{"compound": "aqueous conversion of [Pb(C6H5N3)(H2O)4]²⁺ (square pyramidal, singlet, ligand bound by 1 ring N, protonated at ring N) to [Pb(C6H5N3)(H2O)5]²⁺ (octahedral, singlet, ligand bound by 1 ring N, protonated at ring N)", "system": "balanced by liquid water; ligand, in any protonation state: benzotriazole", "method": "ωB97M-V/SMD//B3LYP-D4 with 12 explicit outer waters and a learned potential's vibrations", "remark": "not checked against measurements; unsure by about 10 kJ/mol", "ΔG° at 25 °C [kJ mol⁻¹]": 11.0}
{"compound": "Ir", "space_group": "Fm-3m", "system": "La on Ir's site", "method": "LAK + defect scattering theory", "specific residual resistivity (dilute limit) [μΩ cm per at.%]": 4.70}
{"compound": "gas-phase oxidative addition RhCp(CO) + SiH4 → RhH(SiH3)Cp(CO)", "method": "ωB97X-D3(BJ)", "Si···H separation in the product after cleavage of this bond [Å]": 2.36, "MBO(Si···H) for the cleaved bond in the product": 0.11, "distance between the newly bonded Rh and Si atoms in the product [Å]": 2.31, "Mayer bond order between the newly bonded Rh and Si atoms in the product": 0.89, "distance between the newly bonded Rh and H atoms in the product [Å]": 1.56, "Mayer bond order between the newly bonded Rh and H atoms in the product": 0.80}
{"compound": "P21/c monoclinic phase of Hf₀.₅Zr₀.₅O₂ with Mg dopants at 3.12% of cation sites and charge-neutralizing O vacancies at 1.56% of sites", "system": "epitaxial constraint: polar phase (111), biaxial strain 0%, orientation of lowest energy for this phase, 1 SQS, Zr₁₆Hf₁₅MgO₆₃", "method": "DFT-LDA", "remark": "not checked against measurements; the monoclinic phase is strongly distorted", "ΔE vs. polar Pca21 film [meV per formula unit]": 57.9}
{"compound": "hydrogen-terminated Al₀.₂₅Ga₀.₇₅N(0001) surface", "system": "reaction H* + H* → H2(g) (recombinative desorption) at two neighbouring top atoms (Ga-H and Ga-H), H-covered to 0.75 monolayer, 1.04 nm² periodic surface cell", "method": "HSE06-D3(BJ)//r²SCAN+rVV10", "remark": "r2SCAN+rVV10 missed its lab check on barriers; one random arrangement of the alloy", "ΔE‡ [eV]": 2.65, "energy barrier of the reverse surface reaction, from adsorbed products [eV]": 0.37}
{"compound": "wurtzite GaN", "space_group": "P6₃mc", "system": "Ni-for-Ga substitution (NiGa), charge -1, spin 1, about C1 symmetry, nucleus: Ga with 4 N at 1.90 to 1.96 Å, 3.17 Å from the atom with the most spin", "method": "r²SCAN on HSE06 geometries", "e²qQ/h for ⁶⁹Ga [MHz]": -12.1, "spin-up minus spin-down electron count in the atom's Voronoi cell [electrons]": 0.003}
{"compound": "TiN(100) (bare) vs. a-Si₃N₄ (NH₂: 4.3 nm⁻², NH: 4.3 nm⁻²)", "system": "initial uptake of tricarbonyl(2,3-dimethylbutadiene)ruthenium after the inhibitor acetylacetone (enol) (100 Pa; a layer with a one-molecule gap in each cell wherever it stays), p_precursor = 10 Pa", "method": "transition-state theory on optB88-vdW//r²SCAN+rVV10 (no better than guessing on published processes)", "remark": "r2SCAN+rVV10 missed its lab check on sticking probabilities; first steps on ideal surfaces, not a film's selectivity; one patch of a glass that a learned potential made; the limits are for a further step that takes 1 s or no time; the slab has a lower form; this approach missed its lab check on selectivity; uptake on TiN(100) may be too low", "lower limit of log10 of the uptake rate on TiN(100) over that on Si₃N₄ at 150 °C": -0.4, "lower limit of log10 of the uptake rate on TiN(100) over that on Si₃N₄ at 250 °C": -3.3, "lower limit of log10 of the uptake rate on TiN(100) over that on Si₃N₄ at 350 °C": -5.4, "upper bound on log10(r_TiN(100)/r_Si₃N₄) at 150 °C": 1.1, "upper bound on log10(r_TiN(100)/r_Si₃N₄) at 250 °C": 0.4, "upper bound on log10(r_TiN(100)/r_Si₃N₄) at 350 °C": 0.0}
{"compound": "Co-doped (101̄2)[12̄10] symmetric tilt grain boundary in hcp Ru", "system": "Ru-site substitution, solute areal density 2.92 nm⁻²", "method": "LDA + Landauer transport", "remark": "the same calculation in r2SCAN missed its lab check on pure metals' clean boundaries; what a magnetic solute adds depends strongly on the functional; the functionals differ on the solute's moment; may not be converged; its magnetic state is unsure", "increase in resistance-area product over the clean boundary [fΩ m²]": -0.045, "area-normalized resistance [fΩ m²]": 0.494, "R̄ [%]": 46.2, "specific Landauer conductance (per unit area) [×10¹⁵ S/m²]": 0.9344}
{"compound": "RuSi", "space_group": "Pm-3m", "system": "free-standing 0.57 nm diameter [100] nanowire, 6 atoms per repeat, as Ru3Si3", "method": "r2SCAN meta-GGA", "remark": "not checked against measurements", "E − E_bulk per atom at 0 K [eV atom⁻¹]": 1.338, "excess energy per unit nominal surface area at 0 K [J m-2]": 2.46}
{"compound": "HCl* → Cl* + H* on Al-terminated θ-CuAl₂(001)", "method": "RPBE//rev-vdW-DF2", "activation energy from the adsorbed reactant [eV]": 0.16, "ETS relative to the gas-phase reactant [eV]": 0.10}
{"compound": "a free-standing (001) film of 3 cation layers cut from monoclinic (P21/c) Hf0.5Zr0.5O2", "system": "Hf and Zr in alternate planes, bare", "method": "r²SCAN+rVV10", "remark": "not checked against measurements; it may have no barrier to the lower form; only metastable", "modulus of the in-plane polar displacement uIP (cations relative to anions, slab centre) [Å]": 0.035, "out-of-plane cation–anion polar displacement magnitude δ⊥ at the film center [Å]": 0.001}
{"compound": "isolated neutral Na–Cu diatomic system", "system": "lowest-energy electronic solution found, vs. two non-interacting atoms", "method": "scalar-relativistic r²SCAN", "remark": "not checked against measurements", "V(r = 1.6 Å) [eV]": 2.377, "V(r = 1.8 Å) [eV]": 0.204, "V(r = 2 Å) [eV]": -0.880, "V(r = 2.2 Å) [eV]": -1.401}
{"compound": "I-transfer step from adsorbed SiHI₃ to the Cu(111) surface, SiHI₃* → SiHI₂* + I*", "method": "r²SCAN+rVV10//rev-vdW-DF2", "remark": "the same calculation in rev-vdW-DF2 missed its lab check; it probably has a faster way to split; a reactant or product has no intact minimum", "activation energy from the adsorbed reactant [eV]": 0.02, "ETS relative to the gas-phase reactant [eV]": -1.13}
{"compound": "junction with 3.4 Cl atoms per nm² sandwiched between (001)-oriented C54 TiSi₂ electrodes", "system": "layers listed bottom to top, close-packed rows aligned, a < b < c setting", "method": "r2SCAN meta-GGA", "remark": "an idealized interface", "⟨q_Bader⟩ of interlayer Cl [e]": -0.78, "shortest Cl–Si interatomic distance [Å]": 2.71, "shortest Cl–Ti interatomic distance [Å]": 2.48}
{"compound": "H at an interstitial site in a-InGaZnO₄", "system": "site-averaged value", "method": "r2SCAN meta-GGA", "remark": "a learned potential made the glass; not checked against measurements; the RPA puts such levels lower in energy", "position of the (+1/-1) defect level below the bottom of the conduction band (hydride centres only in the -1 state) [eV]": -1.05}
{"compound": "Al₃Ni", "space_group": "Pnma", "system": "off-center substitutional Cl at the Al site, the 8d Al site", "method": "PBEsol + defect scattering theory", "remark": "not checked against measurements", "isotropic average of the dilute-limit defect resistivity per at.% [μΩ cm per at.%]": 36.1}
{"compound": "amorphous Ga-Zn oxide (Ga:Zn = 1:2)", "system": "Zn atom (neighbours O at 1.89, 1.95, 1.97 and 2.08 Å; nearest metal Ga at 3.04 Å; 4.85 Å from the defect) at an O vacancy (charge +1; the missing O was bonded to 2 Ga and 2 Zn; nearest metals Ga at 1.7 Å, Zn at 2.4 Å, Zn at 2.7 Å, Ga at 2.9 Å and Zn at 3.3 Å)", "method": "r2SCAN meta-GGA", "remark": "not checked against measurements; a learned potential made the glass; it may ionize in a larger cell; the isotropic part lacks core polarization; this form is never the stable one in HSE06", "⁶⁷Zn isotropic hyperfine parameter A_iso [MHz]": 12.3, "⁶⁷Zn hyperfine tensor eigenvalue closest to zero [MHz]": 11.5, "intermediate-magnitude principal component of the zinc-67 hyperfine interaction [MHz]": 12.1, "⁶⁷Zn HFC tensor principal value of greatest magnitude [MHz]": 13.3}
{"compound": "ferroelectric orthorhombic ZrO₂", "system": "Er-for-Zr substitution (ErZr)", "method": "r²SCAN with HSE06 band edges + a polaron self-interaction correction", "remark": "a charge may not be stable; this method missed its lab check on levels", "zero-phonon line for electron capture in charge state 0 [eV]": 4.75, "reorganisation energy λ for electron capture by a centre of charge 0 [eV]": 1.04, "avg. phonon energy (e⁻ capture at q = 0) [meV]": 53, "S (Huang–Rhys, lower bound) for e⁻ capture at q = 0": 19.6, "classical electron capture barrier for charge state 0 [eV]": 3.33, "free-to-bound emission linewidth at 300 K (electron capture in charge state 0) [eV]": 0.63}
{"compound": "intermediate in the aqueous oxidation of the Si-Si bond of SiH2(OH)-Si(SiH3)3 (a cluster model of silicon) by peracetic acid", "system": "3 further explicit waters, etchant at 1 mol/L, multistep oxidation; at this point: adduct", "method": "ωB97M-V/SMD//B3LYP-D4", "Si(central)–Si(leaving) Wiberg index": 0.84, "net atomic charge of the silicon centre from intrinsic atomic orbitals [e]": 0.97, "intrinsic atomic orbital (IAO) charge of the departing silicon [e]": -0.24}
{"compound": "Si dangling bond with two Ge back bonds and one O back bond near the interface between a HfO₂/SiO₂ stack and Si₀.₇₅Ge₀.₂₅(001) strained to the Si lattice constant", "system": "0.4 Å into the Si0.75Ge0.25 from interface 4, the lower (001) face of Si0.75Ge0.25 against SiO2, total charge 0, reaction: among the atoms of Si-Cl + H2O, a step that breaks Si-Cl and forms Si-O, Hf-Cl and Cl-H", "method": "r2SCAN meta-GGA", "remark": "one path at one site in one model; a more direct path may be much lower; the reactants have a lower arrangement; only H's modes are counted, with one too many at the saddle; not checked against measurements", "ZPE correction to Ea,fwd with ordinary hydrogen (protium) [eV]": -0.015, "ZPE(TS) − ZPE(initial state), D isotope [eV]": -0.011, "ZPE correction to the reverse activation energy (H) [eV]": 0.062, "change in reverse barrier height due to zero-point energy, D case [eV]": 0.044, "zero-point energy correction to the reaction energy, with hydrogen [eV]": -0.077, "ZPE(final state) − ZPE(initial state), D isotope [eV]": -0.054}
{"compound": "diamond cubic Si", "space_group": "Fd3̄m", "system": "Cl at an interstitial site (Clᵢ), ground-state structure at each charge state q", "method": "r2SCAN meta-GGA", "P_min (q = 0), lowest principal value of the elastic dipole tensor Pij (P > 0 for expansion) [eV]": 5.0, "P2 (q = 0), elastic dipole tensor eigenvalue with P1 ≤ P2 ≤ P3 (positive for expansion) [eV]": 6.9, "P1 in the 0 charge state (elastic dipole principal values ordered P1 ≥ P2 ≥ P3, positive for dilatation of the crystal) [eV]": 21.9}
{"compound": "elementary step Mo(NH₃)Cl₄* → Mo(NH₃)Cl₃* + Cl* on β-Mo₂N(001) (Mo/N termination)", "method": "harmonic transition-state theory on r²SCAN+rVV10//rev-vdW-DF2", "remark": "the same calculation in rev-vdW-DF2 missed its lab check on barriers", "log10 kb (s⁻¹ per site, unit coverages) at 300 °C": 7.5}
{"compound": "isolated neutral Zn–Cd diatomic system", "system": "spin treatment: unrestricted, state: lowest found", "method": "scalar-relativistic CCSD(T)", "remark": "unlike r2SCAN's", "net number of unpaired electrons at 1.4 Å": 0.00}
{"compound": "addition WOF₄(g) + BH₃(g) → WH(BH₂O)F₄(g)", "method": "CCSD(T)//ωB97X-D3(BJ)", "remark": "not checked against measurements; its basis overbinds saddles with such heavy atoms, so the barrier is probably too low", "singlet TS enthalpy at 298 K with respect to the isolated reactants (step 1 of 2) [kJ mol⁻¹]": 7.3}
{"compound": "zinc-blende InP", "space_group": "F-43m", "system": "interstitial H, charge +1, C3v symmetry, local vibrational mode: the 4th highest of 4 found about its light atoms, mostly of atoms other than the defect's H, in a phonon gap", "method": "r2SCAN meta-GGA", "remark": "its lab check passed, but had no case like this; further local modes may be missing", "harm. freq. [cm-1]": 228, "wavenumber ν̃ in the harmonic approximation for ²H on the defect's H site [cm-1]": 226}
{"compound": "polar Pca2₁ HfO₂ containing Sc on 6.25% of cation sites together with compensating O-site vacancies on 1.56% of O sites", "system": "(111) film, εxx = εyy = -3%, single SQS cell (Hf₃₀Sc₂O₆₃)", "method": "r2SCAN meta-GGA", "remark": "not checked against measurements", "calculated Eg (counting any defect levels) [eV]": 3.92}
{"compound": "bare RuAl(110)", "system": "N atom (bonded to 2 C and Si, and to Ru of the surface; one of 2 alike) of intact adsorbed SiH(NMe2)3, coverage 1.00 per nm²", "method": "r²SCAN on r²SCAN+rVV10 geometries", "remark": "at best metastable, as a reacted form is lower", "ground-state q_Bader(N) [e]": -1.44}
{"compound": "β-Si3N4", "space_group": "P63/m", "system": "Zr on Si's site, net spin 1 μB at charge -1 and 0 μB at charge -2", "method": "r2SCAN meta-GGA", "generalized coordinate change ΔQ, charge states -1/-2 [amu^½ Å]": 2.23, "max. atomic displacement, -1/-2 [Å]": 0.22}
{"compound": "gas-phase reaction H2O + Si(O)(OSiH3)2 → Si(OH)2(OSiH3)2", "system": "second reactant: a molecular model of a silanone, which is an Si=O; surface modeled: silica", "method": "CCSD(T)//ωB97X-D3(BJ)", "remark": "not checked against measurements", "enthalpy change from reactants to products at 298 K [kJ mol⁻¹]": -297.9}
{"compound": "isolated neutral Co–Kr diatomic system", "system": "lowest-energy electronic solution found, vs. two non-interacting atoms", "method": "scalar-relativistic Hartree-Fock", "remark": "not checked against measurements", "V(r = 0.25 Å) [eV]": 9974.8, "V(r = 0.3 Å) [eV]": 6604.4, "V(r = 0.35 Å) [eV]": 4385.2, "V(r = 0.4 Å) [eV]": 3002.6, "V(r = 0.45 Å) [eV]": 2142.6, "V(r = 0.5 Å) [eV]": 1578.9}
{"compound": "gas-phase reaction CH2CCCCH2 → CH2CCCCH + H", "method": "r²SCAN-D4//PBE0-D3(BJ)", "molar enthalpy of reaction at 298 K [kJ mol⁻¹]": 332.1}
{"compound": "Si0.5Ge0.5(100), with OH on each dimer's Si and H on its Ge, on alternate sides of the row, after replacing 2.4 OH per nm² by Cl", "system": "reaction OH(surface) + 1/2 Cl2(g) → Cl(surface) + 1/2 O2(g) + 1/2 H2(g), 1.23 nm² supercell", "method": "rev-vdW-DF2//r²SCAN+rVV10", "remark": "r2SCAN+rVV10 missed its lab check on metals; one random arrangement of the alloy", "mean reaction energy between zero coverage and this coverage [eV]": 1.32}